Computed values

a-InGaZnO4 (low density, 5.24 g/cc), O atom (bonded to 2 In and 2 Zn; 3.76 Å from the defect) at an O vacancy (charge +2; the missing O was bonded to 2 In and 1 Zn; nearest metals In at 2.0 Å, In at 2.1 Å, Zn at 2.3 Å, Ga at 3.1 Å and Zn at 3.2 Å) by r2SCAN (remark: not checked against measurements; a learned potential made the glass; includes a lasting rearrangement of the glass; without the cell's charged background, about 0.2 eV higher per unit of positive charge; with the core hole its sign may differ) => initial-state O 1s binding-energy shift (relative to its element's mean in the defect-free film) 0.32 eV, initial-state O 1s binding-energy shift (relative to the same atom without the defect) -0.24 eV